DFT results

[r²SCAN] amorphous InGaZnO4 of low density (5.53 g/cm³), O atom (bonded to 2 In and 1 Ga; to 3 In without the defect; 2.16 Å from the defect) at an O vacancy (charge +2; the missing O was bonded to 1 In, 1 Ga and 1 Zn; nearest metals Ga at 1.8 Å, Zn at 1.8 Å, In at 2.2 Å, Zn at 2.8 Å and Zn at 3.3 Å) (remark: not checked against measurements; a learned potential made the glass; without the cell's charged background, about 0.2 eV higher per unit of positive charge; with the core hole its sign may differ): initial-state O 1s binding-energy shift (relative to its element's mean in the defect-free film) = -0.28 eV, initial-state O 1s binding-energy shift (relative to the same atom without the defect) = 0.22 eV